* trigonal Cu3Ti2V (No. 156), at 6 GPa: DFT-LDA average volume per atom 12.3 Å³/atom
* tetragonal CoMnPd6 (No. 123): DFT (r2SCAN) average volume per atom 14.6 Å³/atom
* monoclinic CoGe4Ni2Ru (No. 6), +1.2% uniaxial strain along [010]: DFT (PBEsol) calculated band gap 0.00 eV
* hexagonal C6Yb (No. 194), -2.25% biaxial strain in the (0001) plane, other dimensions held: PBE+D4 density of electronic states g(E) within roughly 0.4 eV on either side of the Fermi level 0.194 states/eV per atom, ΔE vs. the undeformed cell 29.26 meV atom⁻¹, mean in-plane stress (negative in compression) -21.49 GPa
* orthorhombic Al4CuPt (No. 65), at 3 GPa: DFT (r2SCAN) density of electronic states g(E) within roughly 0.2 eV on either side of the Fermi level 0.308 states/eV per atom
* Ca2SnTeO6 (C2/m): HSE06@PBE calculated E_g^dir 2.955 eV
* FePd3B4 (Cm): MACE-MPA-0 (machine-learned potential) shear modulus (VRH average) 48.91 GPa, Young's modulus (Voigt–Reuss–Hill average) 135.3 GPa, Poisson's ratio (Voigt–Reuss–Hill average) 0.383, longitudinal sound velocity v_l (polycrystalline) 5.521 km/s, v_t (polycrystal) 2.401 km/s, Debye temperature Θ_D from the average sound velocity 371.9 K
* orthorhombic NbSi8Ti2V (No. 21): PET-MAD-S 1.6 (machine-learned potential) (remark: without LO-TO splitting) highest Γ-point phonon frequency 434 1/cm
* monoclinic ordered GeS0.25Se0.5Te0.25 (No. 6), -0.75% uniaxial strain along [010]: rev-vdW-DF2 (remark: doubtful: the k-points may have missed a band edge, or a crossing of bands) electron band mass 0.28 m_0
* hexagonal AgBGe (No. 194): DFT (PBEsol) calculated density 7.220 g/cm3, mean nearest-neighbour distance 2.316 angstrom, a-axis lattice constant 3.517 angstrom, lattice parameter c 8.213 angstrom, Ge-site bond length averaged over the 3 nearest neighbours 2.031 angstrom
* cubic titanium orthosilicate (No. 216): SevenNet-l3i5 (machine-learned potential) shear modulus (VRH average) 24.25 GPa, Young's modulus (Voigt–Reuss–Hill average) 67.55 GPa, C11 126.2 GPa, C12 94.51 GPa, C44 32.29 GPa
* tetragonal ordered Sn0.25Ge0.25Si0.5P (No. 82): DFT (PBEsol) density of electronic states g(E) within roughly 0.2 eV on either side of the Fermi level 0.358 states/eV per atom
* monoclinic antimony(III) selenide (No. 12): PBE+D3(BJ) (remark: doubtful: the gap is so narrow that the bands may be crossed or inverted) calculated band gap 0.13 eV [measured: Sb2Se3 (phase not stated): band gap = 1.2 eV (direct, approximate)]
* spinel Co2S4Zn, +3% uniaxial strain along [001]: DFT (PBEsol) average volume per atom 15.4 Å³/atom
* monoclinic NbSi4Ti (No. 12), -0.75% biaxial strain in the (001) plane: DFT-LDA average volume per atom 14.0 Å³/atom
* orthorhombic ordered Cd0.5Zn0.5S0.5Se0.5 (No. 26), +2.4% uniaxial strain along [010]: DFT (PBEsol) (remark: doubtful) low-frequency dielectric constant 10.3
* orthorhombic ordered Ge0.5Si0.5O2 (No. 31): DFT (PBEsol) average volume per atom 8.6 Å³/atom
* hexagonal ordered MnS0.5Se0.5 (No. 187): DFT (PBE) (remark: doubtful) density of electronic states g(E) within roughly 0.2 eV on either side of the Fermi level 0.199 states/eV per atom
* orthorhombic ordered Ta0.5Nb1.5AsBi (No. 25), +4.5% uniaxial strain along [001]: DFT (PBEsol) average volume per atom 20.1 Å³/atom
* V5P4Br4 (Cm): MACE-MPA-0 (machine-learned potential) wavenumber of the lowest-lying optical phonon at the Brillouin zone centre (negative if imaginary) 70.82 1/cm
* hexagonal IMoP (No. 187), at 1 GPa: rev-vdW-DF2 average volume per atom 20.3 Å³/atom
* tetragonal ordered Sc0.5Al0.5N (No. 123), +0.8% biaxial strain in the (110) plane: DFT (PBE) wavenumber of the lowest-lying optical phonon at the Brillouin zone centre (negative if imaginary) 95.12 1/cm
* In3GaSe4, sheet: DFT (PBEsol) (remark: doubtful) conduction band minimum below the vacuum level 4.30 eV
* In6PAs5 (Pm): LAK calculated band gap 0.68 eV
* monoclinic ordered Hf0.25Zr0.5Ti0.25O2 (No. 10), +1% biaxial strain in the (001) plane: PBE0 calculated band gap 4.68 eV
* rhombohedral CGeSn2 (No. 160), -1% uniaxial strain along [1-100]: DFT-LDA average volume per atom 21.7 Å³/atom
* trigonal CN3Nb4 (No. 156), P3m1 order with 25% unlike pairs: DFT-LDA calculated band gap 0.00 eV
* hexagonal MoN2Nb (No. 187), at 5 GPa: DFT (PBEsol) a-axis lattice constant 2.880 angstrom, lattice parameter c 11.19 angstrom, calculated density 8.967 g/cm3, mean nearest-neighbour distance 2.165 angstrom, shortest center-to-vertex distance in the N coordination polyhedron 2.148 angstrom, longest N–X distance (X = first-shell neighbor) 2.198 angstrom
* trigonal Hg6SSe5 (No. 156): PET-MAD-S 1.6 (machine-learned potential) wavenumber of the lowest-lying optical phonon at the Brillouin zone centre (negative if imaginary) 16.75 1/cm
* orthorhombic CNb2Si (No. 59), at 12 GPa: DFT (PBEsol) density of electronic states g(E) within roughly 0.2 eV on either side of the Fermi level 0.572 states/eV per atom
* trigonal bismuth scandium oxide (No. 156): DFT (PBE) electron band mass 0.32 m_0
* orthorhombic HfNbO4 (No. 59): MACE-MPA-0 (machine-learned potential) average volume per atom 11.1 Å³/atom